formula	system	method	remark	isotropic hyperfine constant a(²⁹Si) [MHz]	anisotropic ²⁹Si hyperfine constant b (A∥ = a + 2b) [MHz]
silicon-I	Bi_{Si}–C_{Si} pair, charge 0, spin 1/2, about C3v symmetry, nucleus: Si with 4 Si at 2.35 to 2.36 Å, 9.35 Å from the atom with the most spin, mean of 3 alike	DD-PBE0 on HSE06 geometries	rough, as it's sensitive to the k-mesh; the isotropic part lacks core polarization	-12.3	-0.13
4H-silicon carbide	Al_{Si}–B_{C} pair, 4H polytype, charge +1, spin 1/2, on the hexagonal site of Si and the quasi-cubic site of C, about Cs symmetry, nucleus: Si with 4 C at 1.88 to 1.89 Å, 4.74 Å from the atom with the most spin, mean of 2 alike	hybrid DFT (HSE06)	this charge is never the stable one; probably depends on the cell's size; rough, as it's sensitive to the k-mesh; the isotropic part lacks core polarization	11.9	-2.17